Relaxed structures from a DFT study of interstitial O near the interface of amorphous HfO2 on amorphous InGaZn4O7

They can include metastable forms and reference structures, such as a clean host or a free molecule. Learned potentials proposed many of the starting structures, and made any amorphous part.

A periodic cell (Ga22Hf80In22O315Zn88, charge -1, net moment 1 μB), relaxed in HSE06:
527
Lattice="11 11 0 -11 11 0 0 0 26.5684" pbc="T T T"
O -6.55 8.591 0.045
O 4.464 8.639 0.096
O -0.032 7.124 0.549
O -0.034 18.025 0.548
O 2.993 6.535 0.606
O 2.996 17.433 0.618
O -1.328 20.304 0.737
In 1.475 2.569 0.831
O -4.203 8.993 0.886
O 6.849 9.06 0.916
O -1.275 9.499 0.882
In 1.482 13.497 0.853
Zn 0.161 10.791 1.04
Zn 0.137 21.605 1.013
Zn -3.653 7.125 1.098
Zn -3.676 18.152 1.076
O -9.058 9.948 1.228
O -4.831 5.59 1.273
Zn -8.082 8.341 1.329
Zn 2.902 8.42 1.346
O -4.842 16.565 1.287
Zn -5.121 12.802 1.417
O 1.441 4.553 1.451
O 1.878 9.989 1.458
O -5.856 10.988 1.474
O 5.139 11.029 1.498
Zn 5.802 12.888 1.475
O 1.337 15.455 1.471
In -3.001 10.526 1.554
In 8.098 10.637 1.609
Zn 4.404 6.029 1.929
O -0.229 2.235 2.034
O -0.16 12.584 2.01
Zn 4.388 16.903 1.96
Zn -7.714 11.085 2.109
Zn -0.825 7.915 2.191
Zn 3.319 11.075 2.19
Zn -0.877 18.868 2.163
O -3.211 12.444 2.264
Zn -5.454 9.194 2.445
O 7.569 12.582 2.379
Zn 5.602 9.224 2.453
O 10.034 11.263 2.482
O -8.467 12.85 2.493
O 2.589 12.859 2.511
O 5.172 14.441 2.494
O -5.667 14.252 2.562
O -2.261 4.23 2.721
Zn -4.204 4.426 2.734
O -2.152 15.112 2.691
Zn -4.133 15.388 2.689
O -2.588 7.299 2.793
O -6.73 7.817 2.771
O 4.288 7.879 2.79
Ga -1.724 13.361 2.753
O -2.617 18.186 2.776
Ga -1.893 2.45 2.857
Zn 1.47 5.236 3.218
Zn 1.454 16.159 3.223
O 3.459 5.507 3.621
O -3.97 9.988 3.56
O 7.093 9.982 3.568
Zn 0.835 2.002 3.733
O 0.09 6.532 3.673
Zn 0.948 12.841 3.722
In -7.323 14.221 3.713
O 3.397 16.497 3.669
O 0.085 17.407 3.724
In 3.664 14.234 3.795
O -0.73 9.186 3.931
O -0.766 20.002 3.94
O -7.062 10.549 3.954
O 3.999 10.599 4.032
In -2.002 16.674 4.139
In -2.034 5.748 4.152
O 1.717 3.61 4.449
Zn 8.21 8.617 4.368
Zn -2.812 8.693 4.409
Zn -5.279 11.225 4.381
Zn 5.819 11.256 4.366
Ga 3.72 7.187 4.459
Zn 10.06 10.946 4.485
O -1.07 12.877 4.493
O 1.68 14.522 4.473
Ga 3.694 18.188 4.457
O -1.127 2.013 4.551
O 2.21 8.36 4.62
O -3.975 15.873 4.615
O 2.179 19.345 4.608
O -4.017 4.945 4.656
Zn -0.881 10.946 4.724
Ga 0.409 7.962 4.793
Ga 0.401 18.865 4.81
O -6.05 13.082 5.027
O 5.01 13.112 5.02
Ga -8.325 10.076 5.145
O 1.268 11.312 5.11
O -9.768 11.353 5.061
Ga 2.744 10.059 5.192
Zn -4.707 14.373 5.5
Zn 6.318 14.42 5.541
O -2.778 7.236 5.688
O -5.995 7.447 5.693
O 5.042 7.443 5.683
O -2.781 18.18 5.68
O -1.027 5.005 5.884
Zn 0.936 15.652 5.946
O -1.055 15.928 5.894
Zn 0.963 4.682 5.951
Zn -1.497 3.108 6.133
Zn -4.538 6.197 6.128
O -2.122 10.461 6.124
O 8.946 10.534 6.058
Zn -1.493 14.03 6.108
Zn -4.525 17.154 6.072
O -5.019 10.881 6.367
O 6.031 10.892 6.363
O 2.217 6.03 6.474
O 2.177 16.995 6.499
Ga 1.129 1.346 6.635
O 0.028 7.959 6.58
O 0.021 18.913 6.601
Ga 1.172 12.347 6.666
O -3.289 13.433 6.743
Zn -5.702 9.032 6.776
Zn 5.364 9.029 6.761
O -7.684 9.661 6.849
Zn -6.394 12.304 6.765
Zn 4.661 12.309 6.756
O 7.712 13.477 6.788
O 0.393 2.982 6.95
O 3.35 9.601 6.893
Ga -3.36 11.528 6.947
Ga 7.7 11.553 6.925
O -5.67 15.546 6.909
O 5.312 15.545 6.944
O 0.385 13.955 6.958
In -1.58 6.591 7.332
In -1.59 17.562 7.331
Zn -0.868 20.585 7.289
Zn -0.863 9.582 7.359
O -8.204 12.215 7.432
O 2.841 12.181 7.42
Zn 3.657 5.281 7.514
Zn 3.637 16.271 7.523
O 0.183 0.224 7.749
Zn 1.869 7.549 7.669
O 0.153 11.249 7.741
Zn 1.815 18.5 7.706
O -3.403 5.555 8.01
O -3.39 16.527 8.03
O -4.698 8.36 8.367
O 6.326 8.362 8.37
In -4.447 14.67 8.433
In 6.558 14.672 8.448
Ga -8.374 10.467 8.453
Ga 2.657 10.456 8.474
O -5.775 13.03 8.492
O 5.228 13.027 8.503
Zn 0.626 3.901 8.731
O -0.344 5.595 8.744
O 7.708 11.272 8.735
Zn 0.624 14.897 8.735
O -0.332 16.597 8.746
O -1.629 19.422 8.729
O -1.634 8.405 8.757
O -3.318 11.265 8.753
O 3.5 6.884 8.914
O 1.486 9.052 8.868
O 3.489 17.872 8.918
O 1.503 20.033 8.879
O 2.585 4.14 8.96
O 2.58 15.124 8.974
Zn -7.702 13.346 9.212
Zn 3.315 13.341 9.22
Ga 0.25 0.92 9.456
Zn -6.405 8.361 9.482
Zn 4.618 8.362 9.477
Ga 0.25 11.92 9.459
In -4.291 6.468 9.637
O -6.826 10.26 9.59
O 4.192 10.259 9.61
Zn -5.28 11.544 9.61
Zn 5.747 11.537 9.595
In -4.282 17.463 9.637
O -0.322 2.585 9.82
In -3.329 9.349 9.806
In 7.693 9.353 9.791
O 2.046 11.754 9.843
O -0.321 13.583 9.826
O -8.96 11.752 9.856
O -5.648 15.889 10.059
O 5.356 15.888 10.074
In -0.081 8.94 10.282
In -0.089 19.94 10.258
O -0.879 10.87 10.399
O 10.118 10.874 10.397
Zn -2.755 12.354 10.436
Zn 8.266 12.354 10.426
O -3.64 14.121 10.408
O 7.366 14.118 10.413
In 3.311 5.496 10.485
Ga -0.744 5.93 10.477
In 3.312 16.49 10.493
Ga -0.74 16.927 10.481
O -2.59 6.121 10.895
O -4.96 7.997 10.874
O 6.047 7.99 10.873
O -2.584 17.12 10.897
O -6.929 13.085 11.043
O 0.492 7.14 11.088
O -4.115 10.991 11.09
O 6.903 10.987 11.079
O 4.071 13.083 11.057
O 0.488 18.145 11.084
Zn -5.432 14.335 11.375
Zn 5.574 14.329 11.383
O -2.092 8.872 11.488
In -7.672 10.978 11.532
In 3.34 10.98 11.54
O -2.084 19.868 11.48
Zn -2.585 4.268 11.64
Zn -2.586 15.265 11.638
O -0.585 4.558 11.716
O -0.584 15.556 11.72
Zn -0.24 2.628 11.778
Zn -0.243 13.626 11.781
O 1.608 9.811 11.948
O -9.4 9.815 11.954
O 2.293 4.602 12.102
O 3.705 6.903 12.105
O 2.291 15.603 12.11
O 3.698 17.911 12.098
Zn 2.048 7.958 12.172
Zn -1.585 10.615 12.245
Zn 9.423 10.611 12.243
Zn 2.036 18.96 12.168
O -1.927 12.595 12.297
O 9.078 12.594 12.298
Zn -8.251 13.668 12.408
Zn 2.746 13.67 12.409
Zn -2.706 7.394 12.557
Ga 5.16 7.948 12.588
Ga -5.848 7.951 12.594
O -6.292 9.742 12.596
O 4.718 9.738 12.595
Zn -2.701 18.394 12.555
Zn -4.632 10.786 12.944
Zn 6.379 10.782 12.934
O 1.019 1.841 12.978
O 1.019 12.836 12.975
Zn 0.558 5.447 13.077
Zn 0.553 16.449 13.084
O -5.856 15.012 13.177
O 5.145 15.009 13.181
O -4.464 7.028 13.431
O 6.541 7.03 13.433
O -7.276 11.946 13.458
O 3.725 11.936 13.468
O -2.821 4.098 13.566
Zn 3.482 5.115 13.635
O -2.822 15.099 13.564
Zn 3.483 16.108 13.641
Zn -9.95 10.861 13.694
Zn 1.053 10.858 13.694
O 1.392 7.121 13.785
O -4.459 12.619 13.787
O 6.542 12.615 13.782
O 1.388 18.123 13.786
O -1.452 6.662 13.887
O -0.795 9.97 13.877
Ga -2.732 13.272 13.869
Ga 8.271 13.269 13.866
O -1.452 17.661 13.89
O -0.798 20.97 13.881
Zn -4.51 5.084 13.986
Zn -4.511 16.085 13.985
Zn -0.252 8.119 14.338
O -3.825 9.594 14.281
O 7.176 9.595 14.284
Zn -0.255 19.121 14.342
O 2.954 3.2 14.411
O 2.956 14.194 14.412
O -0.069 4.269 14.641
Zn -6.928 10.268 14.61
Zn 4.079 10.263 14.617
O -0.073 15.266 14.641
O -6.483 8.205 14.728
O 4.519 8.207 14.734
Hf -6.194 13.238 14.682
Hf 4.81 13.234 14.683
O -8.812 9.725 14.903
O 2.189 9.724 14.904
Hf 1.135 2.69 14.989
Hf 1.132 13.688 14.984
O -1.692 12.529 15.186
O 9.308 12.53 15.188
Hf -1.717 5.26 15.353
Hf 2.58 7.713 15.43
Hf -2.254 10.327 15.377
Hf 8.746 10.329 15.379
Hf -1.72 16.259 15.356
Hf 2.578 18.715 15.428
O 3.106 5.757 15.453
Hf -4.489 7.847 15.532
Hf 6.512 7.847 15.534
O 3.105 16.758 15.45
O -3.726 5.895 15.617
O -10.022 11.854 15.594
O 0.977 11.855 15.594
O -3.729 16.894 15.618
O -6.228 11.693 16.021
O 4.778 11.694 16.027
O -5.894 14.77 16.043
O 5.11 14.77 16.041
O -2.524 8.348 16.111
O -2.524 19.349 16.114
O -2.797 3.764 16.242
O 0.65 7.943 16.161
O -2.802 14.761 16.239
O 0.649 18.949 16.165
O -3.463 11.465 16.542
O 7.542 11.468 16.55
O -0.745 9.995 16.617
O -0.746 20.998 16.623
O 1.83 3.305 16.811
O 1.826 14.31 16.804
Hf -9.689 10.276 16.866
Hf 1.312 10.277 16.866
O -5.6 6.577 17.016
O 5.398 6.575 17.02
O -5.124 9.108 17.004
O 5.879 9.107 17.009
Hf 3.388 4.617 17.127
O -1.172 6.028 17.132
Hf 3.389 15.618 17.123
O -1.173 17.031 17.132
O -8.097 8.765 17.196
O 2.905 8.764 17.199
Hf -2.267 13.066 17.23
Hf 8.739 13.069 17.234
Hf -4.393 4.716 17.379
Hf -4.398 15.713 17.382
Hf -0.898 8.037 17.464
Hf -0.9 19.04 17.468
Hf -5.148 11.072 17.666
Hf 5.859 11.073 17.672
O -0.739 3.506 18.057
O -9.051 11.696 18.075
O 1.947 11.699 18.073
O -0.747 14.508 18.055
Hf -6.52 7.925 18.189
Hf 4.484 7.927 18.19
O -0.838 1.031 18.299
O 2.989 6.216 18.312
O -0.838 12.031 18.288
O -3.753 13.86 18.333
O 7.255 13.865 18.337
O 2.99 17.218 18.303
Hf 0.914 2.295 18.523
Hf 0.912 13.302 18.509
O -6.11 15.255 18.502
O 4.896 15.261 18.494
O 0.328 9.396 18.642
O -3.304 5.808 18.748
O -3.309 16.803 18.745
O 0.324 20.4 18.652
O -2.244 8.664 18.909
O -2.246 19.666 18.916
O -6.26 9.876 18.963
O 4.745 9.878 18.969
O -3.49 11.293 18.998
O 7.514 11.291 19.009
O 2.333 3.788 19.205
Hf -1.432 5.086 19.191
O -5.915 12.478 19.205
O 5.103 12.48 19.206
O 2.337 14.792 19.194
Hf -1.436 16.093 19.189
O 0.328 6.864 19.334
O 0.325 17.862 19.33
Hf -1.627 10.599 19.567
Hf 9.378 10.599 19.579
O -5.344 7.423 19.82
O 5.657 7.428 19.826
Hf 1.869 5.67 20.075
Hf -6.809 14.211 20.091
Hf 4.203 14.22 20.082
Hf 1.868 16.672 20.068
Hf -3.319 7.669 20.282
Hf 7.68 7.684 20.297
Hf -3.781 12.98 20.317
Hf 7.226 12.979 20.326
O -2.325 3.622 20.374
Hf 1.084 8.757 20.36
O -2.336 14.628 20.373
Hf 1.085 19.755 20.365
O 0.653 1.978 20.526
O 0.645 12.991 20.511
O 2.783 7.566 20.597
O -8.592 10.296 20.574
O 2.414 10.299 20.57
Hf -6.636 10.957 20.559
Hf 4.371 10.965 20.559
O 2.788 18.565 20.587
O -0.03 4.666 20.72
O -0.037 15.663 20.716
O -2 12.119 20.834
O 9.003 12.114 20.847
O -1.986 6.393 20.919
O -1.988 17.402 20.919
O -0.104 10.332 21.044
O -5.094 14.405 21.096
O 5.911 14.402 21.102
O -0.101 21.326 21.067
O 3.576 4.975 21.18
O -7.651 12.644 21.211
O 3.344 12.658 21.176
O 3.585 15.98 21.166
O -2.624 9.509 21.275
O 8.37 9.507 21.285
O -4.824 11.508 21.411
O 6.174 11.514 21.433
Hf -0.964 2.723 21.575
Hf -0.972 13.73 21.563
Hf -6.286 7.378 21.655
Hf 4.708 7.39 21.657
Hf 1.594 11.706 21.833
O -6.258 9.432 21.883
O 4.734 9.447 21.894
Hf -9.405 11.685 21.869
O -4.26 7.976 22.138
O -0.015 7.98 22.057
O -0.016 18.986 22.061
O 6.723 7.984 22.151
O 1.428 5.944 22.304
O 1.43 16.944 22.282
Hf -0.75 5.887 22.453
Hf -0.747 16.886 22.456
O -5.222 5.875 22.595
O 5.749 5.881 22.615
O -3.139 13.527 22.643
Hf -4.364 10.03 22.688
Hf 6.619 10.037 22.722
O 7.872 13.534 22.651
Hf -1.079 9.858 22.847
O -0.149 1.155 22.939
O -0.142 12.151 22.932
Hf -1.096 20.841 22.859
O 1.768 3.256 22.974
O -9.309 9.724 23.04
O 1.629 9.73 23.012
O 1.748 14.254 22.961
Hf -4.439 15.07 22.952
Hf 6.562 15.066 22.964
Hf 2.98 4.683 23.134
Hf 2.97 15.676 23.114
O -0.665 3.943 23.189
O -0.684 14.938 23.186
O 3.584 7.31 23.341
O 3.585 18.259 23.341
O -2.689 5.487 23.424
O -2.717 16.479 23.403
Hf 1.554 7.711 23.461
O -2.686 10.881 23.539
Hf 1.554 18.713 23.465
O 8.31 10.879 23.56
O -6.357 14.484 23.618
O 4.639 14.483 23.614
O -2.122 8.262 23.769
O -8.692 11.995 23.842
O 2.372 11.997 23.776
O -2.152 19.252 23.772
Hf -3.849 7.078 24.072
Hf -3.872 18.068 24.076
O -5.24 11.598 24.202
O 5.779 11.602 24.245
O -0.012 17.674 24.441
Hf 0.577 2.448 24.492
O -0.012 6.726 24.477
O -4.876 8.901 24.463
O 6.089 8.896 24.498
Hf 0.559 13.46 24.483
Hf -3.229 12.502 24.626
O -0.199 9.674 24.747
Hf 7.792 12.51 24.652
O -0.178 20.612 24.721
O 2.496 5.703 24.838
Hf -6.925 12.882 24.832
Hf 4.078 12.892 24.849
O 2.485 16.648 24.834
Zn -1.813 4.136 24.889
O -3.799 14.574 24.943
Zn -1.844 15.131 24.879
Hf 1.868 10.441 25.002
O 7.218 14.577 24.951
O -1.42 2.113 25.089
Hf -9.139 10.406 25.086
O -1.442 13.092 25.078
O -5.361 6.099 25.191
O 5.609 6.109 25.215
O 2.176 8.424 25.275
O 2.172 19.365 25.286
Hf -7.059 7.116 25.434
Hf 3.957 7.198 25.432
O 2.429 2.897 25.594
Hf -1.128 8.101 25.644
O 2.414 13.893 25.601
Hf -1.144 19.04 25.64
O 0.048 4.112 25.74
O -7.285 11.018 25.711
O 3.701 11.028 25.725
O 0.002 15.077 25.738
O -2.792 7.016 25.899
O -2.817 17.95 25.887
Hf -5.401 10.181 26.018
O 0.831 11.883 26.045
O 0.807 0.87 26.118
Hf 5.629 10.222 26.074
Zn -5.075 15.405 26.237
Zn 5.957 15.411 26.248
O -3.684 11.382 26.283
O 7.363 11.421 26.327
O -5.867 13.6 26.344
Hf 1.134 5.672 26.384
O 5.133 13.621 26.35
Hf 1.126 16.599 26.389
